Computed values

According to MPB, on r²SCAN with the gap of HSE06, AlSiS3 in Cmc21 (gap: HSE06) has a shortest wavelength at which a waveguide's dispersion is anomalous of 631 nm.

According to r2SCAN, the (41-1) surface of Pb6ZrO8 in P21/c has a surface energy of 0.55 J/m2.

In experiments on GaN (wurtzite, P63mc), the thermal conductivity is 215 W/(m K) (in the basal plane, low defect density, natural isotopes) and the thermal conductivity is 225 W/(m K) (along c, low defect density, natural isotopes). According to r2SCAN, 4H-gallium mononitride in P63mc has a lattice thermal conductivity along a at 300 K by the Boltzmann equation in r2SCAN of 183.60 W/(m K), a lattice thermal conductivity along b at 300 K by the Boltzmann equation in r2SCAN of 183.60 W/(m K), a lattice thermal conductivity along c at 300 K by the Boltzmann equation in r2SCAN of 158.30 W/(m K), a free path beyond which half of the heat is carried at 300 K by the Boltzmann equation in r2SCAN of 287.0 nm, a mean lattice thermal conductivity with one isotope of each element at 300 K by the Boltzmann equation in r2SCAN of 242.00 W/(m K) and a share of the heat-carrying phonons' scattering that is by four-phonon collisions at 300 K by the Boltzmann equation in r2SCAN of 5.0 %.

According to r²SCAN+rVV10, Pt2GeS6 in P-31m has a bulk modulus of 44 GPa.

According to r2SCAN, GaGeCN(11-23) surface in R3m (remark: may be polar) has a surface energy of 2.55 J/m2.

At the HSE06 level, trirutile nickel(II) antimonate shows a strength of the strongest infrared line in HSE06 of 1926 km/mol per formula unit, a strength per volume of all the infrared lines in HSE06 of 64.38 km/mol per Å³, a share of the strongest infrared line in the strength of all, in HSE06 of 30 % and a highest vibration at Γ, without the longitudinal shift, in HSE06 of 816 cm⁻¹.

According to Meep, on r²SCAN with the gap of HSE06, Y2AlTe2I5 in C2/m (gap: HSE06, wavelength: 193, period: 100, width: 30, height: 150) has a wire-grid extinction ratio at 193 nm of 38.0 dB and a wire-grid transmittance at 193 nm of 27 %.

At the Boltzmann equation in r²SCAN level, Mo4SiO8 in F-43m (temperature: 300) shows a mean lattice thermal conductivity at 300 K by the Boltzmann equation in r2SCAN of 31.25 W/(m K), a lattice thermal conductivity in its worst direction at 300 K by the Boltzmann equation in r2SCAN of 31.25 W/(m K), a ratio of the best direction's lattice thermal conductivity to the worst's at 300 K by the Boltzmann equation in r2SCAN of 1.00, a mean width of the phonons, as a share of their frequency, at 300 K by the Boltzmann equation in r2SCAN of 0.60 % and a share of the lattice thermal conductivity that is tunnelling between modes at 300 K by the Boltzmann equation in r2SCAN of 0.90 %.

At the r²SCAN+rVV10 level, NiHfGe in F-43m shows a bulk modulus of 161 GPa.

At the strained cells' levels (r²SCAN, without spin-orbit coupling) level, Cu2TlRbO2 in P-4m2 (temperature: 300, bands: hse06, carriers: holes, doping: 19) shows a holes' deformation potential of 0.7 eV.

At the rev-vdW-DF2 level, tetraphosphorus triselenide in R3m shows a density of 3.33 g/cm³.

According to r2SCAN, Al5Ga27Cd7AgN32 in P3m1 has a volume of 12.3 Å³/atom.

According to anisotropic Eliashberg theory in r²SCAN, ordered W0.25Mo0.75Re in Pmm2 has a superconducting temperature by anisotropic Eliashberg theory in r2SCAN of 16.9 K.

According to r²SCAN+rVV10, In5As3S3 in Pmm2 has a volume of 28.0 Å³/atom.

At the r2SCAN level, Al2Be2Mg2Te7 in C2 shows a formation energy of -0.66 eV/atom.

At the r²SCAN+rVV10 level, ScLuTe2(20-21) surface in P-3m1 shows a work function of 3.16 eV.